Simulation summary

r2SCAN+rVV10 predicts that the band of the O-H stretch of weakly hydrogen-bonded OH bonded to Si (one mode per cell) at the reacting site after the step O-H* + O-Si(nPr)Cl2* → (O)2Si(nPr)Cl* + HCl (earlier: Si(nPr)Cl3 binds at O-H and loses Cl as HCl) on amorphous SiO2 with 4.1 OH per nm² (1.5 nm² cell) (remark: not checked against measurements; one small patch, and a learned potential made the glass; the product may have lower forms) has an absolute IR intensity A per cell (E-field perpendicular to the surface) of 68 km/mol.

rev-vdW-DF2 predicts that the band of the antisymmetric deformation of SnH3 bonded to Si (2 modes per cell) at the reacting site after the step SnH4(g) → SnH3* + H* (at an adatom and the nearest rest atom (bare Si and bare Si)) on clean Si(111)-2×2 with adatoms (cell area 1.5 nm²) (remark: not checked against measurements; the product may have lower forms) has an absolute IR intensity A per cell (E-field perpendicular to the surface) of 0.0 km/mol.

DFT-PBEsol predicts that the band of the torsion of OH bonded to Hf (mixed with the Hf-O stretch of OH bonded to Hf; one mode per cell) at the reacting site before the step O-H* + InMe3 → O-InMe2* + CH4 on hydroxyl-terminated monoclinic HfO2(-111) with 2.3 terminal and 2.3 bridged OH per nm² (cell area 1.3 nm²) (remark: not checked against measurements) has an absolute IR intensity A per cell (E-field perpendicular to the surface) of 39 km/mol.

r2SCAN+rVV10 gives the band of the rock of NH2 bonded to Si (mixed with the Si-N stretch of NH2 bonded to Si; one mode per cell) at the reacting site after the step N-MoCl4* + NH3 → N-MoCl3(NH2)* + HCl (earlier: MoCl5 binds at N-H and loses Cl as HCl; one surface proton had also moved) on (0001) face of beta-Si3N4 carrying 6.0 NH2 sites and 6.0 NH sites per nm² (cell area 1.5 nm²) (remark: not checked against measurements; the product may have lower forms) an absolute IR intensity A per cell (E-field perpendicular to the surface) of 12 km/mol.